Computed values

ordered Mo0.5W0.5InO4 [P-1, triclinic] was studied in PBEsol+DMFT, where its computed band gap equals 0.32 eV. Within HSE12s, a (100) slab of Rb2CaSn2Se4 [C2/m, monoclinic] (thickness t = 7.7 Å) is found to have a computed band gap of 2.02 eV. Mn replacing Pd in Pd2In3 [P-3m1, trigonal] (substituted fraction x = 1/12) was studied in PBEsol, where its net spin moment of the cell equals 3.114 μB and its largest spin moment on one atom equals 3.207 μB. InBPSb [P3m1, trigonal] was studied in HSE06, where its volume equals 21.6 Å³ per atom.